Computed values

Q: What does r2SCAN give for MoV₈Hf₃ (R3m)?
A: The nearest neighbours (V–V) is 2.50 Å, the nearest neighbours (Hf–V) is 2.91 Å and the nearest neighbours (V–Mo) is 2.93 Å.

Task: estimate the r2SCAN result for KBa2F6 (Immm).
Answer: nearest neighbours (Ba–F) 2.66 Å and nearest neighbours (K–F) 2.71 Å

Q: What does r2SCAN+rVV10 give for AuAg₃Cl₈ (C2/m)?
A: The nearest neighbours (Au–Cl) is 2.30 Å and the nearest neighbours (Ag–Cl) is 2.48 Å.

Q: What does r2SCAN give for Sn₂Ga₆Mg (C2/m)?
A: The nearest neighbours (Ga–Ga) is 2.65 Å, the nearest neighbours (Ga–Sn) is 2.87 Å and the nearest neighbours (Mg–Ga) is 2.88 Å.